First-principles data

Task: estimate the HSE06 result for CdAsP (#33).
Answer: Young's modulus 71.3 GPa, modulus of rigidity (G) 28 GPa and bulk modulus of elasticity 55 GPa

Task: estimate the HSE06 result for CuHg₂GaS₄ (#82).
Answer: Young's modulus 69 GPa, modulus of rigidity (G) 26 GPa and bulk modulus of elasticity 68 GPa

Q: What does HSE06 give for Ag₂CdGeSe₄ (#7)?
A: The Young's modulus is 41.1 GPa, the modulus of rigidity (G) is 15 GPa, the bulk modulus of elasticity is 47 GPa and the A^U is 0.24.

Task: estimate the HSE06 result for ordered Cd₀.₂₅Zn₀.₇₅Se (#215).
Answer: Young's modulus 65.3 GPa, modulus of rigidity (G) 25 GPa and bulk modulus of elasticity 59 GPa